Crystal	Space group	Case	Method	Remark	Result	measured
Lu2GaAlO6	R3	-	LAK	-	computed electronic band gap 4.61 eV	-
Mo2SeTe3	P3m1	neutral V_Te (site 3 of 3), 24-atom host supercell, chemical potentials taken from the elemental phases	DFT-r2SCAN	doubtful: it includes the strain energy of another functional's geometry	E_f 2.71 eV	-
ScTeCl	-	sheet, under +1% of biaxial strain in its plane	RPBE	doubtful	ionization potential (IP) 4.61 eV	-
hafnium oxysulfide (HfOS)	P2_13	(001)-oriented surface, 11.3 Å thin film	DFT-PBEsol	-	average nearest-neighbor distance 2.156 Å; slab thickness d between the centres of the outermost atoms 9.752 Å; minimum nearest-neighbour distance 1.894 Å	-
PbSnSeTe	R3m	-	HSEsol	-	computed electronic band gap 0.25 eV	-
GST-124 (GeSb2Te4)	R3m	-	DFT-HSE06	-	computed minimum vertical band gap 0.448 eV	-
GaAl2	Immm	-	DFT-PBE	-	unit-cell edge length a 2.927 Å; length of lattice vector b 4.117 Å; lattice parameter c 8.570 Å; volumetric mass density 3.978 g/cc; average nearest-neighbor distance 2.843 Å; minimum nearest-neighbour distance 2.843 Å	-
Ti2MnCo	P4/mmm	-	DFT-PBE	-	unit-cell edge length a 2.976 Å; lattice parameter c 5.920 Å; volumetric mass density 6.638 g/cc; average nearest-neighbor distance 2.563 Å; minimum nearest-neighbour distance 2.553 Å	-
YSc3AlInAs6	Pmm2	neutral As vacancy (site 5 of 6), 24-atom cell, from the pure elements	MACE-MPA-0 (machine-learned potential)	-	E_f 1.94 eV	-
Sc3Ga2AlN6	P3m1	Zn_Ga (site 1 of 2), substitution level 1/6	DFT-PBE	-	unit-cell edge length a 3.376 Å; lattice parameter c 15.86 Å; average nearest-neighbor distance at the 4-coordinate dopant site 2.076 Å; per-atom volume change ΔV/V_0 0.249 %	-
(010) GaAlN2 surface	Cm	6.3 Å thin film	DFT-r2SCAN	doubtful: it includes the strain energy of another functional's geometry	specific surface energy 2.16 J m⁻²	-
Pt8Ge3Si5	Pm	Ga_Ge (next to 2 Ge and 6 Pt), substitution level 1/6	DFT-PBE	-	density of states within about 0.4 eV of the Fermi energy 0.264 states/eV per atom	-
(0001) beta-trisilicon tetranitride surface	P6_3/m	7.3 Å thin film	PBE+D3(BJ)	-	ionization potential (IP) 5.90 eV	-
SnGeBi4Te8	C2/m	two-dimensional structure, 2-layer slab	DFT (LDA)	-	ionization potential (IP) 5.13 eV	-
CuGaSSe	Cc	neutral S-on-Se antisite, under +0.75% of biaxial strain in the (001) plane ({001} on the underlying tetragonal axes), 32-atom cell	DFT-PBE	-	computed largest spacing between adjacent energy levels near the Fermi level 0.298 eV; computed E_LUMO − E_HOMO 0.298 eV	undoped CuGaSSe (I-42d): optical gap 1.92 eV (temperature not clearly stated, probably 77 K, absorption)
Al3AsSb2	Cm	-	PBE0	-	computed largest spacing between adjacent energy levels near the Fermi level 2.469 eV; computed E_LUMO − E_HOMO 2.469 eV	-
In3P2As	P3m1	neutral V_P (site 2 of 2), supercell size: 24 atoms	DFT-PBEsol	-	average outward breathing displacement of the defect's nearest neighbours -0.197 Å; maximum atomic displacement in the host lattice 0.513 Å	-
InSbSTe2	R3m	two-dimensional structure, 2-layer slab	PBEsol+D3	doubtful	ionization potential (IP) 5.33 eV	-
In3GaSe4	Pm	-	optB88-vdW	-	V/N 29.4 Å3/atom	-
(11-20) wurtzite magnesium monoxide surface	P6_3mc	5.0 Å thin film	r²SCAN+D4	-	specific surface energy 1.64 J m⁻²	MgO (Fm-3m): mean surface energy 1 J/m² (298 K)
Ge2SiN4	I-42d	B_Si, substitution level 1/4	DFT (LDA)	-	M_tot per cell 1 μ_B; max. atomic spin moment m_s 0.129 μ_B	-
(11-20) ScIn2GaO6 surface	P-6m2	6.9 Å thin film	DFT-PBE	-	specific surface energy 1.04 J m⁻²	-
TiPBr	P3m1	Ge substituting for P, 1 in 9	rVV10	-	M_tot per cell 1 μ_B; max. atomic spin moment m_s 0.137 μ_B	-
(101) AgAu surface	P4/mmm	11.7 Å thin film	DFT-r2SCAN	-	work function 4.74 eV	-
(100) Mn2NiSi surface	I-4m2	3.6 Å thin film	DFT-PBEsol	-	average nearest-neighbor distance 2.345 Å; slab thickness d between the centres of the outermost atoms 2.475 Å; minimum nearest-neighbour distance 2.223 Å	-
(100) TaNbO5 surface	Pmn2_1	9.6 Å thin film	DFT-PBE	doubtful: it includes the strain energy of another functional's geometry	specific surface energy 0.68 J m⁻²	-
Mg3CdO4	P-43m	-	SevenNet-l3i5+D3(BJ) (machine-learned potential)	-	bulk elastic modulus 113 GPa	-
columbium (Nb)	-	(111) slab, ca. 10 Å thick, outermost niobium exchanged for titanium	revPBE	-	density of states within about 0.2 eV of the Fermi energy 1.520 states/eV per atom	-
InGaSTe	Pmn2_1	-	PET-OMAD-S (machine-learned potential)	-	Voigt–Reuss–Hill shear modulus 18.46 GPa; E_Hill 45.63 GPa; isotropic Poisson ratio (VRH) 0.236; speed of sound (longitudinal, polycrystalline) 3.074 km s⁻¹; polycrystalline shear wave velocity 1.807 km s⁻¹; Debye temperature (elastic) 203.2 K	-
(11-20) GaAlNP surface	R3m	3.5 Å thin film	DFT (LDA)	-	ionization potential (IP) 6.06 eV	-
InGaBi2	R3m	Se substituting for Bi (next to 3 Ga and 1 In), 12.5% Se	DFT-PBE	-	density of states within about 0.4 eV of the Fermi energy 0.203 states/eV per atom	-
BePbP2	R3m	-	DFT-PBEsol	-	unit-cell edge length a 3.867 Å; lattice parameter c 19.21 Å; volumetric mass density 5.569 g/cc; average nearest-neighbor distance 2.299 Å; nearest-neighbor distance averaged over P atoms 2.220 Å	-